Simulation summary

| compound | symmetry | case | theory | calculated Eg [eV] |
|---|---|---|---|---|
| monoclinic NbVAs2Cl2 | P2/m, No. 10 | +3% (010) biaxial strain | DFT (r2SCAN) | 0.00 |